Calculated properties

- TiV3 (space group P4/mmm, tetragonal): DFT (PBEsol) computed band gap 0.00 eV
- HgNa2S2Se2Si (space group Fmm2, orthorhombic): HSE06 hybrid DFT computed band gap 1.71 eV